r2SCAN+rVV10 on rescaled r2SCAN geometries gives I at a vacancy trap on the Ta sublattice of TaC (Fm-3m) (remark: not checked against measurements; the small cell strains the interstitial, raising its energy) a base-10 logarithm of the number of vacancies per host atom needed to bind half of the iodine atoms at 100 °C of -101.6, a base-10 logarithm of the number of vacancies per host atom needed to bind half of the iodine atoms at 400 °C of -56.1 and a base-10 logarithm of the number of vacancies per host atom needed to bind half of the iodine atoms at 800 °C of -35.0.